{"compound": "Ag2AuSn2", "space_group": "Pmma, No. 51", "method": "r2SCAN meta-GGA", "volume per atom [Å^3/atom]": 22.0}
{"compound": "Ge3Pt5Ti", "space_group": "Amm2, No. 38", "method": "PET-OMat-S (machine-learned potential)", "ΔHf [eV/atom]": -0.48}